Computed values

Task: estimate the r2SCAN result for an O atom (bonded to 1 In, 1 Ga and 1 Zn; 2.85 Å from the defect) at an O vacancy holding one H (charge +1; as H on metal; the missing O was bonded to 3 In and 1 Ga; nearest metals In at 2.1 Å, In at 2.2 Å, Ga at 2.3 Å, In at 2.3 Å and Ga at 3.3 Å) in amorphous InGaZnO4 (a-InGaZnO4) (remark: not checked against measurements; a learned potential made the glass; without the cell's charged background, about 0.2 eV higher per unit of positive charge; with the core hole its sign may differ).
Answer: O 1s binding energy shift in the initial-state approximation, relative to the O mean in the pristine film -0.21 eV and change in the atom's initial-state O 1s binding energy on introducing the defect 0.13 eV